First-principles data

DFT (PBE) gives the epsilon-Lu2S3 (0001) surface (12.0 Å film) (remark: doubtful: it includes the strain energy of another functional's geometry) a surface energy of 0.3 J m-2.

PET-MAD-S 1.6 (machine-learned potential) gives the monoclinic NbW2Si6 (100) surface (space group C2/m, No. 12) (12.0 Å film) a surface energy of 2.1 J m-2.